Q: What does HSE06 on r2SCAN geometries give for rutile-phase GeO₂ (space group P42/mnm) with 6.25% of the Ge atoms replaced by Mo (2.2×10²¹ cm⁻³) (periodic array of neutral dopants, at the undoped r2SCAN lattice, no spin-orbit coupling) (remark: not checked against measurements)?
A: The calculated centroid of the second-lowest majority-spin Mo-d-derived gap state relative to E_VBM is 1.99 eV, the calculated bottom of the second-lowest majority-spin Mo d level in the gap (above the valence band edge) is 1.97 eV, the calculated top of the second-lowest majority-spin Mo d level in the gap (above the valence band edge) is 2.01 eV, the occupation of the second-lowest Mo d gap level in the majority-spin channel is 100 % and the share on Mo of the second-lowest majority-spin Mo d level in the gap is 68 %.

Q: What does LAK on r2SCAN geometries give for Mo_Mg-doped MgZnO₂ (Pmc2_1, 3.12% of Mg sites, 6.6×10^20 cm^-3) (ordered alloy, periodic array of neutral dopants, at the undoped r2SCAN lattice, site symmetry 1, no spin-orbit coupling) (remark: not checked against measurements; another form is close in energy, and other methods may prefer it)?
A: The calculated centroid of the second-lowest majority-spin Mo-d-derived gap state relative to E_VBM is 2.57 eV, the calculated bottom of the second-lowest majority-spin Mo d level in the gap (above the valence band edge) is 2.53 eV, the calculated top of the second-lowest majority-spin Mo d level in the gap (above the valence band edge) is 2.57 eV, the occupation of the second-lowest Mo d gap level in the majority-spin channel is 100 % and the share on Mo of the second-lowest majority-spin Mo d level in the gap is 69 %.